α-Al2O3 (space group R-3c), Hf on Al's site next to interstitial O, charge +2, spin 1/2, about C1 symmetry, nucleus: Hf with 7 O at 1.98 to 2.45 Å, part of the defect, 2.45 Å from the atom with the most spin by PBEsol on HSE06 geometries → spin-up minus spin-down electron count in the atom's Voronoi cell -0.002 electrons
aqueous conversion of [In(C6H6O7)(H2O)4]⁺ (capped trigonal prismatic, singlet, ligand bound by 1 alcohol OH and 2 carboxyl O, protonated at carboxyl O and coordinated alcohol O) to [In(C6H6O7)(H2O)4]⁺ (octahedral, singlet, ligand bound by 1 alcohol O and 1 carboxyl O, protonated at carboxyl O ×2), ligand, in any protonation state: citrate by ωB97M-V/SMD//B3LYP-D4 with 12 explicit outer waters and a learned potential's vibrations (remark: not checked against measurements; unsure by about 10 kJ/mol) → standard-state Gibbs free energy change (25 °C) 1.0 kJ mol⁻¹
tetragonal STO, osmium replacing titanium, charge +3, spin 1/2, about C1 symmetry, nucleus: O with 1 Os at 1.82 Å, 1 Ti at 2.22 Å and 2 Sr at 2.77 to 2.82 Å, 1.82 Å from the atom with the most spin by PBEsol on HSE06 geometries (remark: some of the distortion may be the host's own) → isotropic hyperfine interaction with the oxygen-17 nucleus 0.73 MHz, anisotropic part b of the ¹⁷O hyperfine interaction (A∥ = a_iso + 2b) -1.47 MHz, oxygen-17 quadrupole coupling constant (QCC) -0.98 MHz, spin-up minus spin-down electron count in the atom's Voronoi cell -0.015 electrons
rhombohedral Bi2Se3 (space group R-3m), interstitial C by DD-RSH-CAM (remark: a lower state may be missing; a further charge may be stable; this method missed its lab check) → maximum stable charge state 4 e
TiN(111) with a full layer of O on the sites of the next N layer and H on one O in three, band of the bend of OH bonded to three Ti (mixed with the symmetric Ti-O stretch of O bonded to three Ti; the higher in wavenumber of 2 such; 3 modes per cell), cell area 0.9 nm² by rev-vdW-DF2 (remark: such values missed their lab check in r2SCAN+rVV10; an idealized termination) → intensity-weighted harmonic frequency ΣI_iω_i/ΣI_i 658 cm-1
amorphous indium gallium oxide with an atomic In:Ga ratio of 1:2, Ga atom (bonded to 5 O at 1.86 to 2.03 Å), sample 8, generated by quenching, no defect introduced by HSE06 on r²SCAN geometries (remark: such values missed their lab check; a learned potential made the glass; the sign means little, as η is near 1) → ⁷¹Ga quadrupolar coupling constant C_Q 13.4 MHz
zinc-blende-type Al₀.₇₅Sc₀.₂₅N alloyed with Ca and Si at cation fractions of 4.17% and 4.17%, respectively, fully relaxed Al₃₂Sc₁₂Si₂Ca₂N₄₈ supercell, one special quasi-random structure by r²SCAN+rVV10 (remark: not checked against measurements) → total energy relative to the wurtzite structure 125.1 meV per formula unit
reaction IrCp(CO)2* → Ir(cyclo[CCHCHCHCH])(CO)2* + H* on Ir(211) precovered with 7.7 O per nm², surface cell area 1.82 nm² by harmonic transition-state theory on r²SCAN+rVV10//rev-vdW-DF2 (remark: the same calculation in rev-vdW-DF2 missed its lab check on clean surfaces' barriers; an adsorbed state may be short-lived; may be too fast, as any rise to the separated fragments isn't counted; further bonds break past the saddle) → log10 of the forward rate coefficient in s⁻¹ at 200 °C 8.4, log10 of the forward rate coefficient in s⁻¹ at 300 °C 9.3, log10 of the forward rate coefficient in s⁻¹ at 400 °C 9.9